DFT results

With ωB97X-D3(BJ), we obtain for gaseous PdF(hfac) (name: fluoro(hexafluoroacetylacetonato)palladium) a Pd–F distance (center to ligand) of 1.869 angstrom, a distance from the Pd centre to the nearest ligand O atom of 1.977 angstrom, a max. central atom-ligand distance d(Pd-O) of 1.984 angstrom, a smallest ∠(F–Pd–O) of 93 deg, a maximum bond angle θ(F-Pd-O) of 173 deg and an O-Pd-O bond angle of 94 deg.